Relaxed structures from a DFT study of interstitial H near the interface of SiO2 on 4H-SiC(1-100)

They can include metastable forms and reference structures, such as a clean host or a free molecule. Learned potentials proposed many of the starting structures, and made any amorphous part.

A periodic cell (C80H5O69Si112, charge +1), relaxed in r2SCAN:
266
Lattice="12.3112 0 0 0 10.0772 0 -0.1149 0.7693 25.09" pbc="T T T"
Si 7.604 4.725 0.136
C 4.62 7.193 0.143
Si 4.519 5.279 0.152
C 1.502 7.191 0.23
C 7.798 7.337 0.189
H 3.049 10.039 0.174
Si 10.769 5.157 0.327
Si 1.489 5.302 0.305
C 10.743 7.054 0.37
H 7.935 6.289 0.569
C 6.054 4.53 1.042
Si 3.027 2.791 1.121
C 9.171 4.51 1.106
Si 3.061 7.768 1.128
Si 6.133 7.821 1.069
Si 6.07 2.637 1.173
Si 0.003 2.667 1.158
C -0.006 4.552 1.167
C 3.043 4.685 1.18
Si 12.301 7.772 1.18
Si 9.287 7.871 1.228
C 3.052 9.635 1.196
C 6.166 9.685 1.176
C 9.228 9.726 1.201
C 12.249 9.651 1.191
Si 9.22 2.658 1.256
Si 1.511 0.204 2.046
Si 4.585 0.207 2.042
C 1.537 2.098 2.032
C 4.535 2.097 2.023
Si 7.673 0.203 2.109
Si 10.762 0.215 2.118
C 7.641 2.093 2.079
C 10.775 2.098 2.087
C 6.158 7.122 2.84
Si 6.121 5.222 2.881
Si 9.182 5.227 2.916
Si 12.291 5.215 2.948
Si 3.051 5.26 2.947
C 3.061 7.147 2.914
C 9.211 7.128 2.931
C 12.293 7.115 2.937
Si 1.52 2.717 3.823
Si 4.572 2.718 3.815
Si 7.659 2.714 3.846
C 1.517 4.607 3.837
C 4.594 4.608 3.799
C 7.653 4.605 3.795
C 10.729 4.607 3.807
Si 7.668 7.746 3.816
Si 10.761 7.744 3.844
Si 1.521 7.758 3.828
Si 4.604 7.758 3.79
C 1.508 9.646 3.822
C 4.601 9.646 3.812
Si 10.754 2.72 3.851
C 7.676 9.632 3.852
C 10.748 9.633 3.86
Si -0.02 0.195 4.735
Si 3.052 0.192 4.711
Si 6.129 0.194 4.72
Si 9.213 0.191 4.745
C -0.021 2.094 4.716
C 3.048 2.089 4.706
C 6.118 2.089 4.695
C 9.208 2.09 4.72
Si 1.51 5.236 5.619
Si 4.594 5.235 5.588
Si 7.664 5.237 5.594
Si 10.74 5.237 5.601
C 1.516 7.13 5.606
C 4.604 7.131 5.57
C 7.672 7.127 5.585
C 10.75 7.126 5.608
Si -0.03 2.717 6.495
Si 3.045 2.714 6.483
Si 6.128 2.712 6.471
Si 9.213 2.715 6.503
C 3.057 4.604 6.493
C 6.125 4.6 6.464
C 9.208 4.604 6.481
C 12.271 4.606 6.495
Si -0.025 7.752 6.509
Si 3.062 7.75 6.488
Si 6.137 7.754 6.479
Si 9.212 7.754 6.497
C -0.025 9.64 6.502
C 3.051 9.639 6.484
C 6.135 9.64 6.484
C 9.217 9.641 6.507
C 4.591 2.086 7.332
C 1.5 2.088 7.364
C 7.668 2.088 7.358
C 10.754 2.097 7.401
Si 1.511 10.271 7.386
Si 4.592 10.268 7.365
Si 7.675 10.272 7.382
Si 10.755 10.275 7.406
Si 6.125 5.232 8.241
C 6.147 7.124 8.244
Si 3.057 5.231 8.287
Si 9.211 5.237 8.271
Si 12.264 5.235 8.288
C -0.035 7.127 8.289
C 3.065 7.125 8.27
C 9.214 7.129 8.268
Si 1.49 2.706 9.139
Si 4.596 2.712 9.091
Si 7.666 2.715 9.134
C 7.659 4.602 9.101
Si 4.624 7.739 9.148
C 4.599 9.623 9.127
C 7.683 9.641 9.149
Si 10.754 2.721 9.197
C 1.493 4.596 9.151
C 4.611 4.601 9.169
C 10.73 4.613 9.213
Si 1.517 7.751 9.161
Si 7.678 7.756 9.158
Si 10.734 7.757 9.191
C 1.505 9.637 9.161
C 10.759 9.645 9.18
C 3.055 2.054 9.921
C 6.112 2.077 9.966
C 9.199 2.087 10.029
Si 3.063 10.234 10.019
Si 6.131 10.27 10.005
C -0.013 2.105 10.114
Si -0.021 10.278 10.093
Si 9.219 10.281 10.056
Si 1.487 5.242 10.924
Si 7.649 5.241 10.853
C 1.521 7.133 10.936
C 4.666 7.119 10.931
C 7.683 7.139 10.938
Si 4.65 5.226 10.989
Si 10.721 5.265 11.027
C 10.715 7.157 10.996
Si 3.039 2.705 11.622
Si 6.069 2.681 11.724
Si 9.212 2.692 11.806
C 3.037 4.593 11.75
C 9.123 4.568 11.782
Si 3.113 7.703 11.782
Si -0.028 7.771 11.817
Si 6.175 7.806 11.835
C 3.076 9.574 11.8
C 6.14 9.68 11.769
C 9.222 9.7 11.843
Si -0.013 2.761 11.937
C 6.208 4.555 11.862
C -0.042 4.656 11.929
Si 9.178 7.823 11.88
C -0.018 9.633 11.887
C 4.517 2.094 12.6
C 7.605 2.12 12.641
C 1.613 2.054 12.656
C 10.737 2.093 12.725
Si 1.569 10.227 12.695
Si 4.593 10.28 12.663
Si 7.65 10.331 12.685
Si 10.763 10.297 12.798
O 8.697 4.949 13.154
O 3.287 6.93 13.235
O 12.24 7.11 13.317
Si 7.154 4.453 13.531
Si 2.993 5.339 13.46
O 6.383 7.491 13.461
O 8.976 7.562 13.51
Si 0.084 5.511 13.617
H 10.668 2.483 13.75
O 7.307 2.84 13.893
O 2.122 2.527 13.957
Si 3.766 2.776 14.136
H 4.628 9.82 14.066
O 1.564 5.253 14.2
O 1.721 9.718 14.224
O 7.61 9.715 14.197
O 4.006 4.404 14.334
Si 7.655 8.084 14.337
O 10.821 9.825 14.367
O 11.378 5.079 14.791
O 6.644 5.128 14.872
O 4.197 2.072 15.499
O 2.793 7.74 15.738
Si 1.757 8.996 15.666
O 7.647 7.793 15.928
Si 11.186 9.403 15.893
O 0.234 8.511 15.961
Si 11.331 4.68 16.357
Si 6.102 5.158 16.391
O 11.01 3.094 16.458
O 5.07 6.407 16.471
O 9.953 8.663 16.6
O 11.512 0.608 16.804
Si 3.979 7.524 16.836
O 2.273 10.096 16.753
Si 4.194 2.835 16.928
O 5.485 3.778 16.968
O 2.954 3.862 17.097
O 0.445 4.931 17.124
O 10.121 5.463 17.07
O 4.615 9.021 17.114
Si 8.503 8.338 17.23
O 7.414 5.263 17.283
Si 11.695 2.03 17.466
O 0.932 2.425 17.713
Si 3.576 10.149 17.729
Si 1.526 3.93 17.827
O 4.163 1.57 17.948
O 7.766 9.629 17.94
Si 8.803 5.533 18.001
O 3.227 7.097 18.216
O 8.675 7.14 18.349
O 11.03 2.134 18.932
O 8.921 4.36 19.14
O 3.161 9.592 19.2
O 1.788 4.342 19.369
Si 8.01 10.198 19.467
Si 3.306 8.011 19.552
O 9.582 9.785 19.605
O 7.887 1.78 19.748
O 4.791 7.768 20.145
Si 8.572 3.228 20.276
O 11.668 8.139 20.36
O 7.002 9.316 20.45
Si 11.279 2.149 20.53
O 2.067 7.598 20.481
Si 10.658 9.37 20.73
Si 1.193 4.333 20.866
O 0.194 3.071 21.025
Si 6.093 8.075 21.036
O 11.528 10.706 21.049
O 9.895 2.771 21.099
O 0.373 5.726 21.083
Si 0.594 7.333 21.076
O 6.923 6.678 21.214
O 7.779 4.165 21.393
O 2.432 4.137 21.935
O 9.644 8.984 21.934
Si 7.802 5.634 22.08
O 9.219 6.425 22.349
O 5.502 8.344 22.517
O 0.602 7.901 22.583
Si 9.365 7.895 23.051
O 2.94 8.965 23.104
Si 2.739 4.503 23.475
O 7.296 5.408 23.65
Si 1.408 8.799 23.633
Si 4.479 8.928 23.594
O 4.093 5.421 23.737
O 0.779 10.316 23.684
O 4.976 10.491 23.74
O 7.66 0.881 23.885
O 10.504 0.889 23.89
O 1.461 5.423 23.901
O 7.959 8.178 23.897
H 10.706 5.527 24.003
O 10.617 8.16 24.047
Si 6.175 1.114 24.56
Si 11.998 1.053 24.562
Si 9.087 1.229 24.601
O 2.868 3.266 24.565
O -0.089 2.674 24.767
O 5.972 2.728 24.755
O 9.075 2.853 24.814

A periodic cell (C80H5O69Si112, charge +1), relaxed in r2SCAN:
266
Lattice="12.3112 0 0 0 10.0772 0 -0.1149 0.7693 25.09" pbc="T T T"
C 4.616 7.197 0.149
Si 7.621 5.165 0.186
Si 4.532 5.281 0.167
C 7.765 7.073 0.233
C 1.501 7.186 0.233
H 9.097 9.077 0.176
H 3.044 10.032 0.161
Si 10.768 5.14 0.349
Si 1.494 5.294 0.308
C 10.761 7.037 0.389
Si 6.093 2.705 1.135
Si 3.036 2.789 1.116
C 6.08 4.584 1.055
C 9.162 4.574 1.149
Si 3.066 7.765 1.127
Si 6.157 7.772 1.065
C 6.168 9.66 1.127
C 9.19 9.677 1.115
Si 0.004 2.66 1.155
Si 9.193 2.742 1.249
C 0.001 4.541 1.175
C 3.044 4.681 1.183
Si -0.005 7.759 1.188
C 3.052 9.635 1.186
C 12.253 9.64 1.162
Si 9.227 7.601 1.281
Si 1.516 0.201 2.037
Si 4.592 0.211 2.016
C 1.538 2.092 2.028
C 4.558 2.107 2.002
Si 7.632 0.197 2.067
Si 10.77 0.185 2.066
C 7.645 2.087 2.051
C 10.745 2.076 2.054
Si 6.112 5.221 2.882
Si 3.053 5.254 2.948
C 3.061 7.143 2.914
C 6.153 7.122 2.858
C 12.296 7.106 2.944
Si 9.188 5.197 2.95
Si 12.295 5.203 2.954
C 9.215 7.095 3.011
Si 1.522 2.711 3.818
Si 4.575 2.715 3.801
Si 7.655 2.705 3.833
Si 10.75 2.7 3.837
C 1.519 4.6 3.841
C 4.591 4.604 3.806
C 7.645 4.592 3.806
C 10.74 4.587 3.819
Si 1.525 7.75 3.83
Si 7.653 7.74 3.833
Si 4.604 7.756 3.79
C 1.506 9.638 3.811
C 4.602 9.645 3.793
C 7.679 9.629 3.818
C 10.735 9.623 3.821
Si 10.772 7.735 3.858
Si 3.054 0.189 4.699
Si 6.127 0.192 4.704
Si 9.209 0.187 4.725
Si 12.288 0.189 4.716
C 3.05 2.084 4.698
C 6.118 2.083 4.686
C 9.206 2.082 4.71
C 12.288 2.083 4.705
Si 1.511 5.229 5.622
Si 4.591 5.231 5.59
Si 7.659 5.227 5.598
Si 10.744 5.226 5.608
C 1.517 7.124 5.607
C 4.601 7.128 5.572
C 7.667 7.122 5.596
C 10.755 7.119 5.616
Si 3.046 2.709 6.477
Si 6.127 2.707 6.465
Si 9.212 2.709 6.497
Si 12.28 2.71 6.489
C 3.056 4.599 6.496
C 6.122 4.595 6.467
C 9.207 4.598 6.482
C 12.274 4.598 6.499
Si -0.023 7.745 6.512
Si 3.062 7.745 6.489
Si 6.133 7.748 6.483
Si 9.211 7.747 6.498
C -0.03 9.634 6.487
C 3.05 9.634 6.474
C 6.137 9.636 6.472
C 9.216 9.635 6.491
C 4.591 2.081 7.327
C 1.499 2.083 7.358
C 7.667 2.083 7.353
C 10.752 2.091 7.395
Si 1.509 10.266 7.376
Si 4.592 10.264 7.356
Si 7.675 10.267 7.373
Si 10.753 10.27 7.396
Si 6.123 5.227 8.242
C 6.145 7.12 8.246
Si 3.056 5.226 8.289
Si 9.21 5.232 8.271
Si 12.265 5.229 8.29
C -0.034 7.122 8.29
C 3.064 7.121 8.271
C 9.213 7.125 8.268
Si 1.489 2.701 9.135
Si 4.595 2.708 9.087
Si 7.665 2.711 9.129
C 7.657 4.598 9.101
Si 4.623 7.735 9.149
C 4.599 9.619 9.12
C 7.683 9.637 9.142
Si 10.753 2.717 9.193
C 1.492 4.591 9.153
C 4.609 4.597 9.17
C 10.729 4.609 9.213
Si 1.516 7.747 9.161
Si 7.677 7.752 9.158
Si 10.733 7.752 9.191
C 1.502 9.633 9.153
C 10.757 9.641 9.173
C 3.054 2.051 9.917
C 6.112 2.074 9.963
C 9.198 2.083 10.025
Si 3.062 10.231 10.012
Si 6.131 10.267 9.999
C -0.014 2.102 10.111
Si -0.022 10.275 10.089
Si 9.218 10.277 10.052
Si 1.485 5.239 10.926
Si 7.648 5.238 10.853
C 1.52 7.13 10.936
C 4.665 7.116 10.933
C 7.682 7.137 10.939
Si 4.649 5.223 10.99
Si 10.72 5.261 11.027
C 10.713 7.154 10.996
Si 3.037 2.702 11.619
Si 6.068 2.679 11.721
Si 9.211 2.689 11.802
C 3.035 4.59 11.751
C 9.123 4.565 11.78
Si 3.111 7.7 11.783
Si -0.029 7.768 11.816
Si 6.174 7.804 11.836
C 3.075 9.572 11.795
C 6.139 9.678 11.764
C 9.222 9.697 11.84
Si -0.014 2.758 11.936
C 6.208 4.553 11.862
C -0.044 4.653 11.933
Si 9.176 7.82 11.882
C -0.019 9.63 11.884
C 4.516 2.091 12.595
C 7.605 2.118 12.636
C 1.612 2.051 12.654
C 10.735 2.09 12.722
Si 1.569 10.224 12.694
Si 4.592 10.278 12.657
Si 7.649 10.33 12.68
Si 10.762 10.295 12.797
O 8.698 4.947 13.152
O 3.283 6.928 13.236
O 12.241 7.11 13.317
Si 7.155 4.451 13.532
Si 2.99 5.337 13.461
O 6.381 7.493 13.463
O 8.973 7.563 13.513
Si 0.08 5.512 13.623
H 10.666 2.481 13.748
O 7.308 2.837 13.89
O 2.123 2.524 13.954
Si 3.768 2.774 14.133
H 4.627 9.817 14.06
O 1.562 5.248 14.202
O 1.721 9.711 14.222
O 7.608 9.719 14.193
O 4.007 4.402 14.331
Si 7.652 8.089 14.342
O 10.819 9.827 14.368
O 11.373 5.095 14.803
O 6.651 5.126 14.875
O 4.204 2.072 15.495
O 2.787 7.738 15.748
Si 1.755 8.996 15.669
O 7.642 7.81 15.936
Si 11.182 9.41 15.897
O 0.229 8.518 15.966
Si 11.327 4.689 16.368
Si 6.106 5.161 16.394
O 11.01 3.101 16.455
O 5.071 6.409 16.465
O 9.947 8.675 16.606
O 11.507 0.616 16.808
Si 3.981 7.525 16.838
O 2.274 10.099 16.752
Si 4.195 2.837 16.923
O 5.485 3.782 16.967
O 2.951 3.859 17.085
O 0.445 4.936 17.131
O 10.119 5.461 17.095
O 4.617 9.025 17.106
Si 8.498 8.353 17.242
O 7.414 5.27 17.29
Si 11.69 2.039 17.468
O 0.928 2.428 17.718
Si 3.579 10.152 17.725
Si 1.529 3.932 17.826
O 4.165 1.573 17.944
Si 8.796 5.543 18.022
O 7.768 9.645 17.961
O 3.245 7.099 18.226
O 8.669 7.152 18.356
O 11.02 2.154 18.933
O 8.901 4.38 19.174
O 3.172 9.596 19.198
O 1.805 4.343 19.366
Si 8.009 10.214 19.492
Si 3.319 8.018 19.56
O 9.581 9.795 19.628
O 7.888 1.797 19.789
O 4.8 7.779 20.164
Si 8.568 3.254 20.321
O 11.669 8.151 20.367
Si 11.283 2.164 20.528
O 2.071 7.611 20.482
O 7.007 9.327 20.474
Si 10.667 9.386 20.743
Si 1.205 4.34 20.861
O 11.543 0.645 21.043
O 0.202 3.082 21.02
O 9.904 2.779 21.12
O 0.38 5.732 21.069
Si 0.598 7.339 21.072
Si 6.108 8.073 21.054
O 6.946 6.685 21.226
O 7.806 4.187 21.461
O 2.44 4.148 21.934
O 9.675 9.028 21.974
Si 7.803 5.663 22.157
O 9.23 6.468 22.391
O 5.517 8.33 22.54
O 0.604 7.889 22.586
Si 9.372 7.937 23.085
O 2.943 8.962 23.109
Si 2.747 4.508 23.477
Si 1.411 8.788 23.633
Si 4.483 8.925 23.6
O 4.098 5.422 23.749
O 7.305 5.492 23.712
O 0.771 10.307 23.66
O 4.978 10.499 23.707
O 7.657 1.01 23.821
O 10.502 0.967 23.861
O 1.462 5.421 23.903
H 10.693 5.512 24.024
O 8.019 8.327 23.967
O 10.636 8.19 24.086
Si 6.155 1.147 24.53
Si 12.016 1.063 24.541
Si 9.083 1.432 24.45
O 2.866 3.264 24.561
O 5.948 2.75 24.739
O -0.068 2.676 24.758
O 9.093 2.995 24.774

A periodic cell (C80H5O69Si112, charge +1), relaxed in r2SCAN:
266
Lattice="12.3112 0 0 0 10.0772 0 -0.1149 0.7693 25.09" pbc="T T T"
C 4.617 7.189 0.142
Si 7.634 5.155 0.169
Si 4.535 5.272 0.162
C 7.768 7.081 0.221
C 1.503 7.182 0.222
H 3.045 10.034 0.167
Si 10.768 5.138 0.347
Si 1.494 5.29 0.302
C 10.757 7.031 0.375
C 6.091 4.58 1.036
Si 6.116 2.691 1.134
Si 3.038 2.783 1.109
C 9.161 4.542 1.108
Si 3.062 7.763 1.125
Si 6.144 7.774 1.071
Si -0.001 2.651 1.15
Si 9.187 2.695 1.22
C 0.003 4.536 1.166
C 3.047 4.676 1.174
Si 9.245 7.763 1.211
Si 12.304 7.762 1.179
C 3.055 9.631 1.19
C 12.248 9.639 1.184
C 6.176 9.651 1.166
C 9.208 9.651 1.184
Si 1.513 0.196 2.04
Si 4.594 0.206 2.028
C 1.541 2.088 2.02
C 4.567 2.103 1.987
Si 7.675 0.192 2.101
Si 10.745 0.189 2.1
C 7.644 2.086 2.067
C 10.75 2.083 2.053
C 6.158 7.114 2.848
Si 3.055 5.25 2.942
Si 6.12 5.213 2.874
Si 9.189 5.208 2.914
Si 12.295 5.201 2.945
C 3.063 7.138 2.908
C 9.213 7.106 2.941
C 12.296 7.103 2.933
Si 1.523 2.708 3.811
Si 4.582 2.71 3.794
Si 7.661 2.706 3.833
Si 10.75 2.704 3.829
C 1.522 4.597 3.832
C 4.595 4.6 3.795
C 7.654 4.594 3.793
C 10.736 4.591 3.805
Si 1.523 7.748 3.823
Si 7.671 7.736 3.816
Si 10.761 7.733 3.836
Si 4.606 7.754 3.785
C 1.51 9.636 3.815
C 4.603 9.642 3.8
C 7.677 9.623 3.844
C 10.746 9.622 3.848
Si -0.02 0.185 4.723
Si 3.055 0.186 4.7
Si 6.131 0.188 4.711
Si 9.214 0.183 4.736
C -0.021 2.083 4.699
C 3.054 2.081 4.69
C 6.12 2.081 4.685
C 9.21 2.08 4.71
Si 1.513 5.226 5.613
Si 4.596 5.226 5.581
Si 7.666 5.226 5.586
Si 10.743 5.225 5.594
C 1.519 7.121 5.6
C 4.605 7.124 5.564
C 7.674 7.118 5.583
C 10.752 7.116 5.601
Si -0.029 2.708 6.481
Si 3.05 2.706 6.469
Si 6.13 2.704 6.46
Si 9.216 2.706 6.492
C 3.059 4.596 6.487
C 6.127 4.592 6.458
C 9.211 4.595 6.475
C 12.275 4.597 6.489
Si -0.024 7.743 6.501
Si 3.064 7.743 6.481
Si 6.139 7.745 6.473
Si 9.214 7.744 6.49
C -0.024 9.631 6.492
C 3.053 9.631 6.474
C 6.137 9.632 6.476
C 9.219 9.632 6.499
C 4.594 2.078 7.323
C 7.67 2.08 7.349
C 1.503 2.08 7.351
C 10.756 2.089 7.391
Si 1.512 10.263 7.375
Si 4.594 10.26 7.356
Si 7.677 10.264 7.373
Si 10.757 10.267 7.397
Si 6.127 5.224 8.234
C 6.149 7.117 8.239
Si 3.059 5.223 8.28
Si 9.213 5.228 8.263
Si 12.267 5.226 8.28
C -0.033 7.119 8.282
C 3.067 7.118 8.263
C 9.216 7.121 8.262
Si 1.492 2.699 9.127
Si 4.598 2.705 9.081
Si 7.668 2.708 9.123
C 1.495 4.589 9.145
C 7.661 4.595 9.094
Si 4.626 7.732 9.142
C 4.601 9.616 9.119
C 7.685 9.633 9.142
Si 10.757 2.714 9.187
C 4.613 4.594 9.163
C 10.733 4.606 9.206
Si 1.519 7.744 9.152
Si 7.68 7.748 9.151
Si 10.736 7.749 9.183
C 1.506 9.63 9.152
C 10.761 9.638 9.172
C 3.057 2.047 9.911
C 6.114 2.07 9.957
C 9.201 2.08 10.02
Si 3.065 10.227 10.009
Si 6.133 10.264 9.996
Si 9.221 10.274 10.048
C -0.01 2.099 10.106
Si -0.019 10.272 10.085
Si 7.652 5.235 10.845
Si 1.489 5.236 10.917
C 1.523 7.127 10.928
C 4.668 7.113 10.926
C 7.685 7.133 10.933
Si 4.652 5.22 10.982
Si 10.724 5.258 11.018
C 10.717 7.151 10.99
Si 3.04 2.699 11.612
Si 6.071 2.675 11.714
C 3.038 4.587 11.743
Si 9.214 2.686 11.795
C 9.126 4.562 11.773
Si 3.114 7.697 11.775
Si -0.025 7.766 11.808
Si 6.177 7.8 11.828
C 3.078 9.568 11.792
C 6.142 9.674 11.762
C 9.225 9.693 11.837
Si -0.011 2.756 11.928
C 6.211 4.549 11.855
C -0.04 4.651 11.925
Si 9.18 7.816 11.874
C -0.016 9.628 11.88
C 1.615 2.049 12.648
C 4.519 2.088 12.589
C 7.608 2.115 12.632
C 10.739 2.088 12.716
Si 1.571 10.222 12.687
Si 4.596 10.275 12.653
Si 7.652 10.326 12.676
Si 10.765 10.293 12.791
O 8.702 4.944 13.145
O 3.285 6.925 13.23
O 12.247 7.109 13.311
Si 7.159 4.448 13.522
Si 2.994 5.333 13.453
O 6.384 7.487 13.456
O 8.978 7.558 13.506
Si 0.086 5.51 13.611
H 10.669 2.479 13.741
O 2.126 2.521 13.949
O 7.311 2.835 13.884
Si 3.771 2.771 14.124
H 4.629 9.816 14.058
O 1.565 5.245 14.195
O 1.722 9.713 14.218
O 7.612 9.713 14.19
O 4.01 4.4 14.325
Si 7.656 8.082 14.33
O 10.823 9.829 14.365
O 11.377 5.096 14.792
O 6.658 5.124 14.866
O 4.205 2.07 15.488
O 2.789 7.737 15.742
Si 1.757 8.996 15.661
O 7.647 7.798 15.925
Si 11.185 9.409 15.891
O 0.233 8.517 15.963
O 11.02 3.097 16.436
Si 11.332 4.686 16.354
Si 6.109 5.16 16.38
O 5.076 6.41 16.452
O 9.951 8.671 16.6
O 2.277 10.098 16.747
O 11.508 0.611 16.811
Si 3.989 7.526 16.824
Si 4.199 2.838 16.913
O 5.489 3.782 16.958
O 2.955 3.861 17.078
O 0.446 4.934 17.124
O 10.121 5.453 17.084
O 4.624 9.027 17.095
Si 8.501 8.342 17.226
O 7.413 5.269 17.284
Si 11.696 2.04 17.456
O 0.934 2.427 17.711
Si 3.586 10.154 17.713
Si 1.533 3.932 17.817
O 4.171 1.575 17.937
O 7.762 9.631 17.947
Si 8.799 5.538 18.008
O 3.261 7.1 18.218
O 8.676 7.147 18.348
O 11.023 2.168 18.918
O 8.9 4.378 19.163
O 3.185 9.598 19.189
O 1.809 4.346 19.356
Si 3.335 8.021 19.546
Si 8.02 10.209 19.466
O 9.598 9.804 19.588
O 7.89 1.786 19.763
O 4.813 7.783 20.159
Si 8.566 3.242 20.297
O 11.708 8.161 20.315
Si 11.285 2.179 20.514
O 2.1 7.608 20.48
O 7.036 9.322 20.474
Si 10.705 9.394 20.679
Si 1.212 4.347 20.852
O 11.555 0.653 21.017
O 0.2 3.095 21.011
Si 6.117 8.075 21.044
O 9.901 2.781 21.101
O 0.389 5.743 21.056
Si 0.621 7.346 21.053
O 6.954 6.686 21.22
O 7.772 4.16 21.43
O 2.445 4.152 21.924
O 9.708 8.979 21.902
Si 7.782 5.626 22.129
O 9.242 6.398 22.345
O 5.545 8.358 22.537
O 0.597 7.91 22.561
Si 9.484 7.853 22.978
O 2.946 8.943 23.087
Si 2.75 4.508 23.47
Si 1.413 8.787 23.628
Si 4.476 8.915 23.599
O 4.104 5.421 23.738
O 7.307 5.499 23.687
H 7.776 9.297 23.72
O 0.784 10.306 23.674
O 4.97 10.487 23.733
O 7.996 8.302 23.83
O 7.662 0.749 23.879
O 10.505 0.866 23.887
O 1.467 5.424 23.892
H 10.713 5.51 24.02
O 10.637 8.139 24.048
O 2.873 3.262 24.549
Si 12.007 1.04 24.559
Si 6.151 1.104 24.577
Si 9.103 1.201 24.625
O 6.025 2.714 24.732
O -0.089 2.66 24.753
O 9.025 2.812 24.798
